DFT results

| formula | symmetry | theory | calculated E$_{gap}$ [eV] |
|---|---|---|---|
| monoclinic AgAuRb$_2$Te$_2$ | C2/m | HSE06 | 2.1 |
| orthorhombic NO$_3$Sr$_2$Ta | Cmcm | LMBJ | 2.2 |